{"formula": "tetragonal Ti₆MoWFe₄", "sg": "I4/mmm, #139", "xc": "DFT-r2SCAN", "atomic volume [Å3/atom]": 13.8}
{"formula": "Sr2SnCl8", "sg": "C2/m", "xc": "DFT-PBEsol", "atomic volume [Å3/atom]": 27.6}
{"formula": "Ga2AlPSe3", "sg": "Cm", "xc": "DFT-r2SCAN", "formation energy [eV/atom]": -0.73}
{"formula": "tetragonal UCoP₂", "sg": "P4/nmm, #129", "case": "+1% uniaxial strain along [001]", "xc": "DFT-r2SCAN", "remark": "doubtful", "E_strained − E_unstrained [meV per atom]": 0.757, "uniaxial stress σ (positive in tension) [GPa]": 1.637}
{"formula": "cubic Rh₇Tl", "sg": "Fm3̄m, #225", "xc": "DFT-PBEsol", "softest optical mode frequency at q = 0 (negative if unstable) [cm-1]": 81.15}
{"formula": "triclinic C₂H₆N₁₀S₂", "sg": "P1̄, #2", "xc": "rVV10", "computed E_g [eV]": 2.15}
{"formula": "triclinic Fe₃As₂O₈", "sg": "P1̄, #2", "case": "-1% biaxial strain in the (001) plane", "xc": "DFT-PBEsol", "computed E_g [eV]": 0.00}
{"formula": "beta-MoGe₂", "case": "-0.8% uniaxial strain along [110]", "xc": "DFT-PBEsol", "computed E_g [eV]": 0.00, "expt.": "unstrained MoGe2 (phase not stated): band gap = 0 eV (metallic, no gap)"}
{"formula": "dimorphite (As₄S₃)", "case": "-0.5% biaxial strain in the (001) plane", "xc": "mBEEF", "orientationally averaged effective hole mass (harmonic average) [m_0]": 2.285}
{"formula": "rhombohedral BaVH₆", "sg": "R3̄, #148", "xc": "GAM", "remark": "doubtful", "electronic DOS in a window of about ±0.2 eV centered on the Fermi energy [states/eV per atom]": 0.838, "DOS spin polarization near E_F [%]": 95.37, "highest spin moment of any atom [μB]": 1.108}
{"formula": "rock-salt ZnO", "sg": "Fm3̄m, #225", "case": "-1.5% uniaxial strain along [111], other dimensions held", "xc": "DFT-HSE06", "computed min. direct gap [eV]": 3.979, "E_strained − E_unstrained [meV per atom]": 2.251, "uniaxial stress σ (positive in tension) [GPa]": -4.912, "expt.": "unstrained ZnO (hexagonal, P63mc): band gap = 3.35 eV"}
{"formula": "orthorhombic ScRu₂BP", "sg": "Cmcm, #63", "case": "on the lattice of YRu2BP", "xc": "DFT-HSE06", "computed E_g [eV]": 0.00}